Calculated properties

At the DFT (r2SCAN) level, Dy5Tl3 (I4/mcm) shows a mean atoms-in-molecules (AIM) charge on Dy of 1.27 e and a mean atoms-in-molecules (AIM) charge on Tl of -2.07 e.
According to r2SCAN+U, ZnCoO3 (P-1) has a mean atoms-in-molecules (AIM) charge on Zn of 1.40 e, a mean atoms-in-molecules (AIM) charge on Co of 1.68 e and a mean atoms-in-molecules (AIM) charge on O of -1.03 e.
At the DFT (r2SCAN) level, Mg12Ga6Al (R-3) shows a mean atoms-in-molecules (AIM) charge on Mg of 1.35 e, a mean atoms-in-molecules (AIM) charge on Ga of -2.02 e and a mean atoms-in-molecules (AIM) charge on Al of -4.01 e.
According to DFT (r2SCAN), Zr3Cu2Al (P4/mmm) has a mean atoms-in-molecules (AIM) charge on Zr of 1.08 e, a mean atoms-in-molecules (AIM) charge on Cu of -1.18 e and a mean atoms-in-molecules (AIM) charge on Al of -0.89 e.
According to DFT (r2SCAN), Ag3Au12Sn (P4/mmm) has a mean atoms-in-molecules (AIM) charge on Ag of 0.30 e, a mean atoms-in-molecules (AIM) charge on Au of -0.14 e and a mean atoms-in-molecules (AIM) charge on Sn of 0.83 e.
According to r2SCAN+rVV10, La4AuAsS2 (P2/m) has a mean atoms-in-molecules (AIM) charge on La of 1.59 e, a mean atoms-in-molecules (AIM) charge on Au of -1.55 e, a mean atoms-in-molecules (AIM) charge on As of -1.79 e and a mean atoms-in-molecules (AIM) charge on S of -1.52 e.
According to DFT (r2SCAN), Mg2IrSn2 (C2/m) has a mean atoms-in-molecules (AIM) charge on Mg of 1.56 e, a mean atoms-in-molecules (AIM) charge on Ir of -2.33 e and a mean atoms-in-molecules (AIM) charge on Sn of -0.40 e.
At the r2SCAN+rVV10 level, C18H12O14Y2 (P-1) shows a mean atoms-in-molecules (AIM) charge on Y of 2.35 e, a mean atoms-in-molecules (AIM) charge on H of 0.27 e, a mean atoms-in-molecules (AIM) charge on C of 0.56 e and a mean atoms-in-molecules (AIM) charge on O of -1.29 e.
According to r2SCAN+rVV10, TiMoTe3F (P3m1) has a mean atoms-in-molecules (AIM) charge on Ti of 1.50 e, a mean atoms-in-molecules (AIM) charge on Mo of 0.65 e, a mean atoms-in-molecules (AIM) charge on Te of -0.43 e and a mean atoms-in-molecules (AIM) charge on F of -0.86 e.
According to DFT (r2SCAN), AgGa5Al2 (P1) has a mean atoms-in-molecules (AIM) charge on Ag of -0.37 e, a mean atoms-in-molecules (AIM) charge on Ga of -0.20 e and a mean atoms-in-molecules (AIM) charge on Al of 0.69 e.
According to DFT (r2SCAN), Ba3Al2ZrO8 (P-3m1) has a mean atoms-in-molecules (AIM) charge on Ba of 1.57 e, a mean atoms-in-molecules (AIM) charge on Al of 2.54 e, a mean atoms-in-molecules (AIM) charge on Zr of 2.67 e and a mean atoms-in-molecules (AIM) charge on O of -1.56 e.
At the r2SCAN+rVV10 level, Fr2NaScAt6 (Fm-3m) shows a mean atoms-in-molecules (AIM) charge on Fr of 0.83 e, a mean atoms-in-molecules (AIM) charge on Na of 0.85 e, a mean atoms-in-molecules (AIM) charge on Sc of 1.74 e and a mean atoms-in-molecules (AIM) charge on At of -0.71 e.
At the DFT (r2SCAN) level, LaV2Ge2 (I4/mmm) shows a mean atoms-in-molecules (AIM) charge on La of 1.46 e, a mean atoms-in-molecules (AIM) charge on V of 0.70 e and a mean atoms-in-molecules (AIM) charge on Ge of -1.43 e.
According to r2SCAN+U, Cs3Co2F9 (C2/c) has a mean atoms-in-molecules (AIM) charge on Cs of 0.94 e, a mean atoms-in-molecules (AIM) charge on Co of 1.95 e and a mean atoms-in-molecules (AIM) charge on F of -0.74 e.
At the DFT (r2SCAN) level, TmRh4B4 (Ccce) shows a mean atoms-in-molecules (AIM) charge on Tm of 1.79 e, a mean atoms-in-molecules (AIM) charge on Rh of -0.34 e and a mean atoms-in-molecules (AIM) charge on B of -0.11 e.
According to DFT (r2SCAN), Hf3Pt12Cu (P4/mmm) has a mean atoms-in-molecules (AIM) charge on Hf of 2.00 e, a mean atoms-in-molecules (AIM) charge on Pt of -0.54 e and a mean atoms-in-molecules (AIM) charge on Cu of 0.45 e.
According to DFT (r2SCAN), Y2Pd2In (Immm) has a mean atoms-in-molecules (AIM) charge on Y of 1.65 e, a mean atoms-in-molecules (AIM) charge on Pd of -1.37 e and a mean atoms-in-molecules (AIM) charge on In of -0.57 e.
According to DFT (r2SCAN), CuV2Se2S2 (F-43m) has a mean atoms-in-molecules (AIM) charge on Cu of 0.54 e, a mean atoms-in-molecules (AIM) charge on V of 1.47 e, a mean atoms-in-molecules (AIM) charge on Se of -0.77 e and a mean atoms-in-molecules (AIM) charge on S of -0.97 e.
At the DFT (r2SCAN) level, WPt2Ge3 (Pmc21) shows a mean atoms-in-molecules (AIM) charge on W of 0.61 e, a mean atoms-in-molecules (AIM) charge on Pt of -0.70 e and a mean atoms-in-molecules (AIM) charge on Ge of 0.26 e.
According to DFT (r2SCAN), NiAlGe (P4/nmm) has a mean atoms-in-molecules (AIM) charge on Ni of -1.02 e, a mean atoms-in-molecules (AIM) charge on Al of 1.87 e and a mean atoms-in-molecules (AIM) charge on Ge of -0.85 e.
At the DFT (r2SCAN) level, Na14Ba14CaN6 (Fm-3m) shows a mean atoms-in-molecules (AIM) charge on Na of -0.35 e, a mean atoms-in-molecules (AIM) charge on Ba of 1.04 e, a mean atoms-in-molecules (AIM) charge on Ca of 1.41 e and a mean atoms-in-molecules (AIM) charge on N of -1.85 e.
At the DFT (r2SCAN) level, CeSi3N5 (P2_12_12_1) shows a mean atoms-in-molecules (AIM) charge on Ce of 2.04 e, a mean atoms-in-molecules (AIM) charge on Si of 3.19 e and a mean atoms-in-molecules (AIM) charge on N of -2.32 e.
According to DFT (r2SCAN), Sc3Au5 (P-62m) has a mean atoms-in-molecules (AIM) charge on Sc of 1.70 e and a mean atoms-in-molecules (AIM) charge on Au of -1.02 e.
At the DFT (r2SCAN) level, Na2BiSbS4 (P2/m) shows a mean atoms-in-molecules (AIM) charge on Na of 0.86 e, a mean atoms-in-molecules (AIM) charge on Bi of 1.39 e, a mean atoms-in-molecules (AIM) charge on Sb of 1.30 e and a mean atoms-in-molecules (AIM) charge on S of -1.10 e.